DFT results

PbReS2Se2 (space group P3m1)
functional: PBEsol
density of states within about 0.2 eV of the Fermi level: 0.768 states/eV per atom

L10 AuCu (space group P4/mmm)
functional: WC
density of states within about 0.2 eV of the Fermi level: 0.286 states/eV per atom
Drude plasma energy (mean over directions): 7.974 eV
Drude plasma energy (in the basal plane): 7.902 eV
Drude plasma energy (along c): 8.116 eV
resistivity times mean free path, ρλ (mean over directions): 8.660 10⁻¹⁶ Ω m²
resistivity times mean free path, ρλ (in the basal plane): 8.452 10⁻¹⁶ Ω m²

tetragonal I1 P1 Pd8 (space group No. 81), -2% uniaxial strain along [110]
functional: PBEsol
density of states within about 0.2 eV of the Fermi level: 0.461 states/eV per atom

LaAg (space group Pm-3m)
functional: RPBE
density of states within about 0.2 eV of the Fermi level: 1.107 states/eV per atom
mean Fermi velocity: 4.270 10⁵ m/s